r²SCAN predicts that tetragonal AgCuIn10S16 [P-4m2, No. 115] has an avg. Bader charge (Ag) of 0.46 e, an avg. Bader charge (Cu) of 0.58 e, an avg. Bader charge (In) of 1.44 e and an avg. Bader charge (S) of -0.96 e. r²SCAN predicts that trigonal ScMo3Fe8 [P3m1, No. 156] has a bulk elastic modulus of 173 GPa. r²SCAN predicts that monoclinic KCuTiSeS2 [P21/m, No. 11] has a first-neighbor distance r(Cu–S) of 2.25 Å, a first-neighbor distance r(Cu–Se) of 2.43 Å, a first-neighbor distance r(Ti–S) of 2.47 Å and a first-neighbor distance r(K–S) of 3.15 Å. r²SCAN gives tetragonal RuRh2Pt [P4/mmm, No. 123] a lightness in the CIE L*a*b* color space of 91, an a* of 0.00, a b* of 3 and a metric chroma C*ab of 3. r²SCAN predicts that triclinic Ag4InF7 [P-1, No. 2] has a ⟨V_Bader⟩(Ag) of 17.3 Å3, a ⟨V_Bader⟩(In) of 11.0 Å3 and a ⟨V_Bader⟩(F) of 13.3 Å3. r²SCAN predicts that orthorhombic La3Mn2Sn7 [Cmmm, No. 65] has a N(EF) with SOC of 0.42 per eV per atom. r2SCAN+U+rVV10 gives trigonal Mg2MnI6 [P-31m, No. 162] an electron DOS effective mass of 2.0 m0, a Nc at 300 K of 6.9e+19 cm⁻³, an E(next same-spin CB) − E(lowest CB) of 0.12 eV, an effective mass (holes) of 2.7 m0, a hole DOS mass mdh of 6.8 m0 and an effective density of states for holes at T = 300 K of 4.4e+20 cm⁻³. r²SCAN predicts that orthorhombic SrAg2Zn10 [Fmmm, No. 69] has a volume per atom of 16.8 Å³/atom. HSE gives Gd3CuSnS7 [P63] a calculated E_gap of 2.56 eV. r²SCAN predicts that cubic Li10B14O25Br2 [F23, No. 196] has a calculated lowest direct bandgap of 6.91 eV. r²SCAN gives LaMg4Zn2 [Cmmm] an E_f of -0.20 eV atom⁻¹. r2SCAN+U+rVV10 predicts that monoclinic MgCrCl4 [C2/c, No. 15] has an EFG tensor eigenvalue Vzz for Mg of -0.72 ×10²¹ V/m², an electric field gradient asymmetry η at the magnesium nucleus of 0.50, a size of the Mg NMR quadrupolar coupling CQ of 3.45 MHz, a highest Mg NQR frequency of 0.991 MHz, an EFG tensor eigenvalue Vzz for Cr of -6.61 ×10²¹ V/m² and an electric field gradient asymmetry η at the chromium nucleus of 0.25. r²SCAN predicts that orthorhombic TaV3Mo8 [Cmmm, No. 65] has a plasma frequency of 6.22 eV, an rms electron group velocity at EF of 6.35 ×10⁵ m/s, a ρλ of 9.06 ×10⁻¹⁶ Ω m², a smallest principal plasma frequency of 5.10 eV, a maximum plasma frequency of 6.93 eV and a resistivity scaling figure of merit ρλ for the best axis of 7.61 ×10⁻¹⁶ Ω m². r²SCAN gives MoNi12Ge3 [P4/mmm] an EFG tensor eigenvalue Vzz for Mo of 5.80 ×10²¹ V/m², an electric field gradient asymmetry η at the molybdenum nucleus of 0.00, a size of the Mo NMR quadrupolar coupling CQ of 3.08 MHz and a highest Mo NQR frequency of 0.925 MHz. HSE predicts that orthorhombic LaCrTe3 [Pnma, No. 62] has a calculated E_gap of 0.35 eV. r²SCAN predicts that cubic Zr6Co16Al7 [Fm-3m, No. 225] has a magnetisation μ0M of 0.014 T and a Fermi-level spin polarization of 6 %.